- silicon carbide (SiC) [P6$_3$/mmc, #194], (10-10) facet, film 7.4 angstroms in thickness: PBEsol mean distance to the nearest neighbour 1.986 Å, distance between the film's outermost nuclei 6.380 Å, shortest distance between two atoms 1.960 Å
- (0 0 1)-oriented B1 lead selenide surface, film 12.4 angstroms in thickness: r2SCAN mean distance to the nearest neighbour 2.859 Å, distance between the film's outermost nuclei 9.126 Å, shortest distance between two atoms 2.849 Å